Be2SnGeAs4 in I-4 by r2SCAN meta-GGA -> formation energy -0.24 eV per atom
tetragonal Ga2Nb3 in P4/mbm by r2SCAN meta-GGA -> formation energy -0.45 eV per atom